Calculated properties

Ge2TeSe4S2 in Cm by DFT-LDA -> computed VBM–CBM gap 0.00 eV
magnesium lead fluoride (Mg2PbF6) in P-31m, (10-11)-oriented surface, d_slab = 10.3 Å by HSEsol -> computed minimum direct band gap 6.320 eV
CuBO2 in I-42d, (110)-oriented surface, d_slab = 6.1 Å by GGA-PBEsol -> electron affinity 3.59 eV
Hf2Ta3Nb3C8 in C2/m by r²SCAN -> DOS within ~0.4 eV of EF 0.301 states/eV per atom
Nb2C in P-3m1, Y substituting for Nb, 1 in 18 by vdW-DF-cx -> DOS within ~0.4 eV of EF 0.580 states/eV per atom
Ca6Cu2N4SO in I4/mmm by HISS (remark: doubtful: it includes the strain energy of another functional's geometry) -> energy of mixing ΔE_mix (reference states: Ca3CuN2O and Ca3CuN2S, both in space group P4/mmm) 49.10 meV per atom
GeSe2 in I-42d, neutral Se-on-Ge antisite, 30-atom cell by evGW0@PBEsol -> computed largest eigenvalue gap in the neighborhood of the Fermi level 1.859 eV, computed HOMO-LUMO energy gap ΔEHL 1.859 eV [lab value: undoped GeSe2 (amorphous): optical gap 2.2 eV (optical absorption)]
rubidium copper titanium sulfide (Rb2Cu2TiS4) in P4_2/mcm, Cd at the Cu position (Cd_Cu), site fraction 1/8 by r²SCAN -> ΔE_sub 1.20 eV
gallium lead bromide (Ga2PbBr6) in R3, Ge at the Ga position (Ge_Ga) (site 1 of 2), site fraction 1/8 by r²SCAN+D3(BJ) -> cell length a 6.934 Å, c 21.79 Å, average distance from the dopant site to its 4 nearest neighbors 2.518 Å, per-atom volume change ΔV/V0 0.374 %
scandium silver carbide (Sc2Ag2C) in R-3m by PET-OMAD-S (machine-learned potential) -> lowest ω_opt(Γ) (< 0 if imaginary) 64.17 cm^-1
beryllium mercury zinc telluride (BeHgZn3Te5) in Imm2 by HSE -> computed VBM–CBM gap 1.79 eV
chalcopyrite CuInS2 in I-42d, Li substituting for Cu, 1 in 8 by PET-OMAD-S (machine-learned potential) -> ΔE_sub -1.74 eV
2H-BaNiO3 in P63/mmc, W substituting for Ni, 1 in 6 by r²SCAN -> cell length a 5.698 Å, c 4.872 Å, average distance from the dopant site to its 6 nearest neighbors 1.928 Å, per-atom volume change ΔV/V0 3.867 %
HgZn5S3Se3 in Pm by r²SCAN -> cell length a 6.895 Å, unit-cell parameter b 3.961 Å, c 9.707 Å
Sc-Ir-Rh-Sn compound Sc3IrRh2Sn3 in P-62m, (10-10)-oriented surface, d_slab = 19.2 Å by GGA-PBEsol -> specific surface energy 1.55 J/m²
Hf2Pd2Cu2InGa in P-4m2, neutral In antisite on the Ga site (In_Ga), supercell of 32 atoms by r²SCAN -> DOS within ~0.4 eV of EF 0.357 states/eV per atom
Cd5SSe4 in I-4 by Stillinger-Weber (force field) -> elastic stiffness c44 37.72 GPa, ν (Hill average) 0.249, longitudinal acoustic velocity (polycrystalline average) 4.213 km/s, shear sound speed (polycrystalline) 2.434 km/s, θD^el 267.9 K
Pb4SSe3 in Cmmm, I substituting for Se (site 1 of 2), 1 in 12 by r²SCAN (remark: doubtful) -> ΔE_sub 0.85 eV
strontium tin telluride (SrSn2Te3) in C2/m, (010)-oriented surface, d_slab = 13.7 Å by r²SCAN -> electron affinity 4.70 eV
hafnium molybdenum arsenide (HfMoAs) in P-62m by r²SCAN+SOC -> DOS within ~0.2 eV of EF 0.345 states/eV per atom
Y4CNSe2 in P2/m by vdW-DF3-opt2 -> DOS within ~0.4 eV of EF 0.256 states/eV per atom
Mn-Fe-Co compound Mn2Fe5Co in P-6m2, (11-20)-oriented surface, d_slab = 3.7 Å by GGA-PBEsol -> computed VBM–CBM gap 0.00 eV
yttrium aluminum sulfide (Y4AlS3) in Cmmm by GGA-PBEsol -> DOS within ~0.4 eV of EF 0.384 states/eV per atom
La7BiSb2N2 in I4/mmm by r²SCAN -> cell length a 5.043 Å, c 26.85 Å